Calculated properties

Task: estimate the DFT (r2SCAN) result for Be substituting for Pd (next to 2 Pd and 8 Ti) in Ti3Pd5 [P4/mmm] (10% Be).
Answer: electronic density of states near the Fermi level (within about 0.4 eV) 0.655 states/eV per atom

Task: estimate the OFR2 result for a neutral vanadium-on-palladium antisite (site 3 of 4) in Pd9V2Y [P4/mmm] (24-atom cell) (remark: doubtful).
Answer: electronic density of states near the Fermi level (within about 0.4 eV) 0.781 states/eV per atom, degree of spin polarisation around E_F 32.62 %, net spin magnetic moment per cell 2.829 μ_B and highest spin magnetic moment among all atomic sites 1.423 μ_B

Q: What does DFT (PBEsol) give for a substitutional indium impurity at the silicon site (InSi) in ordered ZrSiTe0.5Se0.5 [P4mm] (1 in 8) (remark: doubtful: it relaxed to a cell whose proportions differ from the given one's by over 8%)?
A: The electronic density of states near the Fermi level (within about 0.4 eV) is 0.260 states/eV per atom.

Q: What does r²SCAN+rVV10 give for a neutral palladium monovacancy (VPd) in CsCl-type PdCa [Pm-3m] (32-atom cell)?
A: The electronic density of states near the Fermi level (within about 0.4 eV) is 0.352 states/eV per atom.